Calculations on HfTe2S6 (C2/m, #12) with r²SCAN+rVV10 shifted to the HSE06 gap yield a principal refractive index at 589 nm (6° from a) of 3.49, an index of refraction at 589 nm almost perpendicular to the ab-plane of 5.13 and a refractive index at 589 nm for light polarized along b of 5.50.